First-principles data

| Formula | Space group | Case | Functional | Heat of formation [eV per atom] |
|---|---|---|---|---|
| RuNiKF<sub>7</sub> | Imma | - | r2SCAN | -2.3 |
| indium manganite | P6<sub>3</sub>/mmc | - | r2SCAN+U | -2.0 |
| CsK4CuSb2 | R-3m | no spin | r2SCAN+rVV10 | -0.5 |
| RbIn4 | I4/mmm | - | r2SCAN | -0.2 |